EuTiO3Cl in C2/m
functional: DFT-PBEsol
ΔE(f → empty bands) in the Hubbard-I limit: 8.5 eV

Sc2BPS6 in R3
functional: DFT-HSE06
theoretical E_g: 2.41 eV

AcICl3 in P21
functional: DFT-HSE06
theoretical direct band gap: 2.43 eV

Ga2 Mn4 Ti1 Zn1 in I41/amd, tetragonal
functional: DFT-r2SCAN
theoretical E_g: 0.00 eV

Al1 O6 Sb1 Th1 in P312, trigonal
functional: DFT-r2SCAN
crystallographic density D_x: 7.00 g/cc
cohesive energy: 6.15 eV/atom

calcite-type InBO3
functional: DFT-r2SCAN
crystallographic density D_x: 5.49 g/cc
decomposition energy ΔE_d (compound minus competing phases): -90 meV/atom
cohesive energy: 5.71 eV/atom

K2HgSiO4 in I-4
functional: r2SCANh
theoretical E_g: 3.07 eV

Cu1 K1 Mn1 Se2 in Cccm, orthorhombic
functional: DFT-PBE
crystallographic density D_x: 4.56 g/cc
decomposition energy ΔE_d (compound minus competing phases): -18 meV/atom
cohesive energy: 3.40 eV/atom

Ag1 Ba2 O3 in Immm, orthorhombic
functional: DFT-r2SCAN
mean atomic volume: 18.2 Å³ per atom

F6 Mn1 Pd1 in R-3, rhombohedral
functional: r2SCAN+U
maximum magnetic moment on an individual atom: 2.55 μ_B
μ_0M: 0.00 T
magnetic energy difference ΔE = E_other − E_FM (lowest-energy other order): -1 meV per magnetic atom

NiAs-type VP
functional: DFT-r2SCAN
current spin polarization along the optimal direction: 0.0 %
maximum altermagnetic spin splitting: 0.00 eV
mean altermagnetic spin-splitting energy ⟨ΔE⟩: 0.000 eV
E(lowest non-altermagnetic order) − E(lowest altermagnetic order): -101.2 meV per magnetic atom

Cs5 Fe1 O4 in I-4, tetragonal
functional: DFT-PBE
maximum magnetic moment on an individual atom: 3.35 μ_B
μ_0M: 0.00 T
abs((N_↑ − N_↓)/(N_↑ + N_↓)) at E_F: 0.0 %
magnetic energy difference ΔE = E_other − E_FM (lowest-energy other order): -9 meV per magnetic atom

Ba1 Cr1 Cs1 F6 in P3m1, trigonal
functional: r2SCAN+U
crystallographic density D_x: 5.14 g/cc
decomposition energy ΔE_d (compound minus competing phases): 22 meV/atom

ordered K1.5Na1.5As in Pn-3m, cubic
functional: DFT-r2SCAN
net spin moment: 0.00 μ_B/atom

RbLuMg3Se5 in R3m
functional: r2SCAN+rVV10
ΔE_f: -1.65 eV/atom

delafossite AgCoO2 in R-3m, rhombohedral
functional: DFT-r2SCAN
ΔE_f: -1.00 eV/atom

monazite-type LaCrO4
functional: DFT-r2SCAN
crystallographic density D_x: 5.14 g/cc
decomposition energy ΔE_d (compound minus competing phases): -9 meV/atom
cohesive energy: 5.96 eV/atom

Al1 Fe3 Zr2 in R-3m, rhombohedral
functional: DFT-r2SCAN
crystallographic density D_x: 6.81 g/cc
decomposition energy ΔE_d (compound minus competing phases): 14 meV/atom
cohesive energy: 5.12 eV/atom
total DOS at the Fermi energy: 0.78 per eV per atom

Co3 Se4 Ti1 in P-4, tetragonal
functional: r2SCAN+rVV10
net spin moment: 0.00 μ_B/atom

F1 O5 V4 in C2, monoclinic
functional: r2SCAN+U
net spin moment: 0.00 μ_B/atom

As2 Fe1 in Pnnm, orthorhombic
functional: r2SCAN+rVV10
bulk modulus B_0: 155 GPa

Co1 O4 Sr2 in P21, monoclinic
functional: DFT-r2SCAN
crystallographic density D_x: 4.53 g/cc
decomposition energy ΔE_d (compound minus competing phases): 63 meV/atom
cohesive energy: 5.06 eV/atom

Be1 O6 Si2 Zn1 in C222, orthorhombic
functional: DFT-r2SCAN
optical dielectric constant calculated with r2SCAN: 2.54

Au1 Ba1 F1 Te1 in P42/ncm, tetragonal
functional: r2SCAN+rVV10
crystallographic density D_x: 7.72 g/cc
decomposition energy ΔE_d (compound minus competing phases): 15 meV/atom
cohesive energy: 4.49 eV/atom